compound  space group  theory  result
Ca3Ag2Al7  R-3m, No. 166  r²SCAN  Ag 4d orbital occupancy per atom 9.8; band center ε_4d − EF of occupied Ag states -5.75 eV; Al 3p orbital occupancy per atom 2.6; band center ε_3p − EF of occupied Al states -2.97 eV
SnIr3Te5  P2/m, No. 10  r²SCAN  DOS(EF) (with SOC) 0.43 per eV per atom
K3Ce3PuS8  R-3m, No. 166  r2SCAN+rVV10  modulus of the Ce atomic spin moment with SO coupling 0.82 μ_B; modulus of the Pu atomic spin moment with SO coupling 4.23 μ_B; net spin magnetic moment including spin–orbit interaction 6.82 μB per formula unit
CaSnTeO6  P312, No. 149  r2SCAN with spin–orbit coupling  hole-band spin splitting 6 meV; spin splitting of the conduction band 0.00 meV
Cd2PtBr8  C2/m, No. 12  r2SCAN+rVV10 shifted to the HSE06 gap  long-wavelength index of refraction 2.33; electronic contribution to the dielectric constant 5.41; index of refraction at 589 nm 2.73; zero-frequency electronic birefringence Δn(0) 0.319; 589 nm birefringence 0.684; photon energy at which the direct absorption coefficient reaches 1 μm⁻¹ 2.49 eV
Ca2HgCl6  C2/m, No. 12  r2SCAN+rVV10 shifted to the HSE06 gap  refractive index at 589 nm in a direction 29° from the a axis 1.80; refractive index (589 nm, 39° from c) 1.84; refractive index along the b axis at 589 nm 1.85
Ba4SnF10  I4/m, No. 87  r²SCAN  B/G ratio 2.67; longitudinal elastic wave velocity (vl) 4.39 km s⁻¹; transverse elastic wave velocity vt 2.19 km s⁻¹; Debye sound velocity vD 2.46 km s⁻¹; TD 274 K; minimal lattice thermal conductivity (k_min) 0.68 W/(m K)
Sr5Ta4O15  P-3c1, No. 165  r²SCAN  K 135 GPa
KGa  Pnma  r²SCAN  absorption cross section per unit volume of a small sphere in water from 400 to 700 nm 17 μm²/μm³; absorption cross section per unit volume of a small sphere in water from 700 to 1350 nm 7.6 μm²/μm³
Y8C3S  R-3m, No. 166  r2SCAN+rVV10  net magnetic moment μ 0.2 μ_B/atom
Ca2Ni3PdSb4  P-4m2, No. 115  r²SCAN  λ_dip (reflectance) 490 nm; reflectivity at the dip 33 %
Fr3NpCl6  C2/m, No. 12  r2SCAN+rVV10  calculated band-gap energy 1.9 eV
Ag2Cu(SeO3)2  C2/m, No. 12  r2SCAN+rVV10  electron effective mass me* along the b direction 3.9 mₑ; me* (3° from c*) 29 mₑ
AgRhF6  P-1, No. 2  HSE  calculated direct gap Eg^dir 1.56 eV
Y5SnSe4  I4/m, No. 87  r2SCAN+rVV10  Y-4d N(EF) per eV per Y atom 0.63; Sn-5s N(EF) per eV per Sn atom 0.006; Sn-5p N(EF) per eV per Sn atom 0.18; Se-4p N(EF) per eV per Se atom 0.068
Ca2Ni3SnGe  Pmma, No. 51  r²SCAN  ε2^inter(0.5 eV) 51; ε2^inter(0.75 eV) 31; ε2^inter(1 eV) 26; ε2^inter(1.25 eV) 34; ε2^inter(1.5 eV) 23; ε2^inter(2 eV) 14